First-principles data

At the r2SCAN meta-GGA level, AgPtScO4 [Imma] shows a mean Bader charge (Ag) of 0.69 e, a mean Bader charge (Pt) of 1.53 e, a mean Bader charge (Sc) of 2.11 e and a mean Bader charge (O) of -1.08 e.
According to r2SCAN meta-GGA, VRhNiS$_{4}$ [Imma] has a states at the Fermi level per eV per atom of its element (Ni 3d) of 1.04, a states at the Fermi level per eV per atom of its element (Rh 4d) of 0.52, a states at the Fermi level per eV per atom of its element (V 3d) of 0.86 and a states at the Fermi level per eV per atom of its element (S 3p) of 0.31.
According to r²SCAN+rVV10, InCl$_{3}$ [R$\bar{3}$] has an electron mass (in the ab plane) of 0.56 m_e and an electron mass (along c) of 0.59 m_e.
At the r2SCAN meta-GGA level, Ag$_{2}$LaO$_{4}$ [C2/c] shows a distance to the next valence band of its spin of 0.98 eV.
According to r2SCAN meta-GGA, AuPdCaSr [F$\bar{4}$3m] has a mean Bader basin volume (Sr) of 18.3 Å³, a mean Bader basin volume (Ca) of 14.5 Å³, a mean Bader basin volume (Pd) of 31.9 Å³ and a mean Bader basin volume (Au) of 33.8 Å³.
At the r2SCAN meta-GGA level, Al$_{7}$Pd$_{5}$Y [Imm2] shows a nearest neighbours (Pd–Al) of 2.49 Å, a nearest neighbours (Al–Al) of 2.61 Å and a nearest neighbours (Y–Al) of 2.96 Å.
At the r²SCAN+rVV10 shifted to the HSE06 gap level, Rb3K2CuAs2 [R-3m] shows a calculated onset above band gap of 0.69 eV, an onset of direct absorption at 10 per μm of 2.65 eV, a direct absorption at 589 nm of 0.82 per μm and an efficiency of an ideal solar cell 0.5 μm thick by direct absorption of 14.7 %.
At the r²SCAN+rVV10 shifted to the HSE06 gap level, In$_{2}$TlCsBr$_{8}$ [I$\bar{4}$] shows a refractive index at 589 nm (across c) of 1.92 and a refractive index at 589 nm (along c) of 1.91.
At the r2SCAN meta-GGA level, TaNb2V [P4/mmm] shows a magnetic moment of 0.00 μB per atom.
According to r²SCAN+rVV10, YbCs$_{2}$Cl$_{4}$ [I4/mmm] has an electrons per atom (filled shells, Cl 3p) of 5.6 and a band centre from the valence band top (filled shells, Cl 3p) of -5.83 eV.
According to r2SCAN meta-GGA, KTeO$_{2}$F [P2$_{1}$/c] has a calculated least direct gap of 4.15 eV and a calculated band gap with spin-orbit coupling of 4.12 eV.
According to r2SCAN meta-GGA, WRbSbO$_{6}$ [Ima2] has a field gradient Vzz (Rb) of -1.43 ×10²¹ V/m², a field gradient's asymmetry (Rb) of 0.15, a quadrupole coupling size (Rb) of 4.61 MHz, a highest NQR line (Rb) of 2.31 MHz, a field gradient Vzz (W) of 27.4 ×10²¹ V/m² and a field gradient's asymmetry (W) of 0.25.